DFT results

MgLaAu₄Zn₂ (#166)
functional: PBEsol
DOS near EF (about ±0.2 eV): 0.426 states/eV per atom
VRH shear modulus G: 28.86 GPa
Hill-averaged Young's modulus: 78.62 GPa
C11: 154.3 GPa
C12: 80.66 GPa
C13: 69.90 GPa

cubic Laves phase PuRu₂, neutral Ru-site vacancy, 24-site supercell, μ_Ru at the Ru-rich limit
functional: LDA
remark: doubtful: it includes the strain energy of another functional's geometry
defect formation energy: 1.34 eV

SrCaBi₂O₆ (#146)
functional: MVS
remark: doubtful
directionally averaged hole effective mass (harmonic mean): 1.197 m0

double perovskite Ba₂LuIrO₆, Pb substitutional on Ir, on 1 of 4 sublattice sites
functional: r²SCAN
cell parameter a: 8.367 Å
mean dopant-site bond length (CN = 6): 2.112 Å
atomic volume change ΔΩ/Ω0: 3.022 %

TiTaAl₄ (#119)
functional: PBEsol
DOS near EF (about ±0.4 eV): 0.496 states/eV per atom

Y2Fe3Al (P63/mmc), (10-10) surface, 13.4 Å film
functional: r²SCAN
magnetization M: 1.10 Bohr magnetons per atom

In₄GaAs₃Sb₂ (#160), Ge substitutional on As (site 3 of 3), on 1 of 12 sublattice sites
functional: HSE06
calculated energy of the lowest unoccupied state relative to the highest occupied state: 0.000 eV

TiZnGa (#187), (112̄0)-oriented surface, 8.4-Å-thick slab
functional: r²SCAN
average nearest-neighbor distance: 2.570 Å
film thickness measured between the outermost atomic centers: 6.767 Å
smallest interatomic separation: 2.386 Å

YbAl₃, (311)-oriented film, with a thickness of about 8 Å
functional: LDA
DOS near EF (about ±0.2 eV): 0.494 states/eV per atom

ZrS₂I₂ (#12)
functional: r²SCAN+D3(BJ)-ATM
E_f: -1.30 eV/atom

MgCu3Zn9 (P-1), neutral Cu vacancy (next to 2 Cu and 8 Zn), 26-atom cell, from the pure elements
functional: GAM
remark: doubtful: it includes the strain energy of another functional's geometry
defect formation energy: 0.77 eV

InAl₃P₂As₂ (#156), Se substitutional on P (next to 1 Al and 3 In), on 1 of 18 sublattice sites
functional: DD-r²SCANH
remark: doubtful
total magnetic moment per cell: 1 μ_B

CoPt, (101̄0)-oriented film, around 9 angstroms thick, outermost platinum swapped out for aluminum
functional: HSE06
magnetization M: 1.09 Bohr magnetons per atom

Nb₂Fe (#140)
functional: MS-PBEl
DOS near EF (about ±0.4 eV): 1.095 states/eV per atom

MgYCu₄ (#216), Ni substitutional on Cu, on 1 of 16 sublattice sites
functional: PBEsol
DOS near EF (about ±0.4 eV): 0.496 states/eV per atom

bridgmanite (MgSiO₃), Fe substitutional on Mg, on 1 of 8 sublattice sites
functional: MVS
total magnetic moment per cell: 3.995 μ_B
largest atomic spin magnetic moment: 3.625 μ_B